With DFT-r2SCAN, we obtain for Cs₄Au₃As [Pmm2, #25] an average Bader charge of Cs of 0.74 e, an average Bader charge of Au of -0.71 e and an average Bader charge of As of -0.81 e.

With r²SCAN+rVV10, we obtain for MnS₂ [C2/m, #12] an average Bader charge of Mn of 1.33 e and an average Bader charge of S of -0.67 e.

With DFT-r2SCAN, we obtain for La6Ru2N [P21/c] an average Bader charge of La of 1.01 e, an average Bader charge of Ru of -2.05 e and an average Bader charge of N of -1.77 e.

Calculations on ScMg3 [Fm-3m] with DFT-r2SCAN yield an average Bader charge of Sc of 0.77 e and an average Bader charge of Mg of -0.26 e.

With r²SCAN+rVV10, we obtain for RbBaUSe4 [I4mm] an average Bader charge of Rb of 0.82 e, an average Bader charge of Ba of 1.53 e, an average Bader charge of U of 1.97 e and an average Bader charge of Se of -1.08 e.

Calculations on SrCa₂ [Pmmn, #59] with DFT-r2SCAN yield an average Bader charge of Sr of 0.60 e and an average Bader charge of Ca of -0.26 e.

With r²SCAN+U+rVV10, we obtain for KCuRhBr₆ [C2, #5] an average Bader charge of K of 0.85 e, an average Bader charge of Cu of 0.84 e, an average Bader charge of Rh of 0.75 e and an average Bader charge of Br of -0.41 e.

With DFT-r2SCAN, we obtain for Ba₄PdCu₃ [Pmm2, #25] an average Bader charge of Ba of 1.04 e, an average Bader charge of Pd of -1.32 e and an average Bader charge of Cu of -0.95 e.

With r²SCAN+rVV10, we obtain for InGa3Sb4 [P-43m] an average Bader charge of In of 0.48 e, an average Bader charge of Ga of 0.38 e and an average Bader charge of Sb of -0.41 e.

With DFT-r2SCAN, we obtain for La3OS2 [P-3m1] an average Bader charge of La of 1.53 e, an average Bader charge of O of -1.48 e and an average Bader charge of S of -1.55 e.

With r²SCAN+rVV10, we obtain for CsPaSe2Cl [P21/m] an average Bader charge of Cs of 0.83 e, an average Bader charge of Pa of 2.17 e, an average Bader charge of Se of -1.14 e and an average Bader charge of Cl of -0.73 e.

Calculations on K3Nb2S11 [C2/c] with r²SCAN+rVV10 yield an average Bader charge of K of 0.85 e, an average Bader charge of Nb of 1.93 e and an average Bader charge of S of -0.58 e.

With r²SCAN+rVV10, we obtain for CdSnAsP [I2₁2₁2₁, #24] an average Bader charge of Cd of 0.60 e, an average Bader charge of Sn of 0.95 e, an average Bader charge of As of -0.70 e and an average Bader charge of P of -0.84 e.

Calculations on BeSn₂F₆ [C2/c, #15] with r²SCAN+rVV10 yield an average Bader charge of Be of 1.79 e, an average Bader charge of Sn of 1.63 e and an average Bader charge of F of -0.84 e.

Calculations on Na₂Tl₃AgBr₆ [C2/m, #12] with r²SCAN+rVV10 yield an average Bader charge of Na of 0.87 e, an average Bader charge of Tl of 0.66 e, an average Bader charge of Ag of 0.53 e and an average Bader charge of Br of -0.71 e.

With r²SCAN+rVV10, we obtain for Ba₁₀Bi₃Sb₃ [P6̄2m, #189] an average Bader charge of Ba of 1.17 e, an average Bader charge of Bi of -1.83 e and an average Bader charge of Sb of -1.89 e.

With r²SCAN+U, we obtain for CoMo₂Sb₂O₁₀ [C2/c, #15] an average Bader charge of Co of 1.50 e, an average Bader charge of Mo of 2.85 e, an average Bader charge of Sb of 2.00 e and an average Bader charge of O of -1.12 e.

With DFT-r2SCAN, we obtain for MoPt₉Cu₂ [P4/mmm, #123] an average Bader charge of Mo of 1.30 e, an average Bader charge of Pt of -0.25 e and an average Bader charge of Cu of 0.47 e.

With DFT-r2SCAN, we obtain for Ca₂GaSi [Amm2, #38] an average Bader charge of Ca of 1.36 e, an average Bader charge of Ga of -1.15 e and an average Bader charge of Si of -1.57 e.

Calculations on La₆Ag₂C [P2₁/c, #14] with DFT-r2SCAN yield an average Bader charge of La of 0.96 e, an average Bader charge of Ag of -1.81 e and an average Bader charge of C of -2.01 e.

With DFT-r2SCAN, we obtain for Hf2TiNi3 [Pmmn] an average Bader charge of Hf of 1.51 e, an average Bader charge of Ti of 1.35 e and an average Bader charge of Ni of -1.45 e.

Calculations on Cs₂Ge₂Se₅ [C2/c, #15] with r²SCAN+rVV10 yield an average Bader charge of Cs of 0.81 e, an average Bader charge of Ge of 1.04 e and an average Bader charge of Se of -0.74 e.

Calculations on YFeSi3 [I4mm] with DFT-r2SCAN yield an average Bader charge of Y of 1.70 e, an average Bader charge of Fe of -1.01 e and an average Bader charge of Si of -0.23 e.

Calculations on Ca₃Pd₈In [R3m, #160] with DFT-r2SCAN yield an average Bader charge of Ca of 1.38 e, an average Bader charge of Pd of -0.57 e and an average Bader charge of In of 0.42 e.

With DFT-r2SCAN, we obtain for Hf₈MnPd₃ [P4/mmm, #123] an average Bader charge of Mn of -0.76 e and an average Bader charge of Pd of -1.50 e.

With DFT-r2SCAN, we obtain for Sc₃Pd₁₂Sb [P4/mmm, #123] an average Bader charge of Sc of 1.67 e, an average Bader charge of Pd of -0.47 e and an average Bader charge of Sb of 0.68 e.

Calculations on La(SeH)₂Cl [P2₁/m, #11] with DFT-r2SCAN yield an average Bader charge of La of 1.98 e, an average Bader charge of H of -0.08 e, an average Bader charge of Se of -0.54 e and an average Bader charge of Cl of -0.76 e.

With DFT-r2SCAN, we obtain for Bi3W2SbO12 [P1] an average Bader charge of Bi of 2.01 e, an average Bader charge of W of 3.11 e, an average Bader charge of Sb of 2.01 e and an average Bader charge of O of -1.19 e.

Calculations on C₈H₅CuN₇O₂ [P1̄, #2] with r²SCAN+rVV10 yield an average Bader charge of Cu of 1.22 e, an average Bader charge of C of 0.39 e, an average Bader charge of O of -1.23 e, an average Bader charge of N of -0.35 e and an average Bader charge of H of 0.11 e.

With DFT-r2SCAN, we obtain for Ba4IrAg [C2/c] an average Bader charge of Ba of 0.91 e, an average Bader charge of Ir of -2.11 e and an average Bader charge of Ag of -1.55 e.

With DFT-r2SCAN, we obtain for BaCaB₁₂ [Fm3̄m, #225] an average Bader charge of Ba of 1.43 e, an average Bader charge of Ca of 1.59 e and an average Bader charge of B of -0.25 e.

Calculations on C6H14O9 [C2/c] with r²SCAN+rVV10 yield an average Bader charge of C of 0.32 e, an average Bader charge of H of 0.31 e and an average Bader charge of O of -0.69 e.